H2 adsorbed on Mo(321) precovered with 7.2 Br per nm², 1.11 nm² cell by rev-vdW-DF2 → nearest surface Mo distance from adsorbate H 1.94 Å, H-H bond length of the adsorbed species 0.84 Å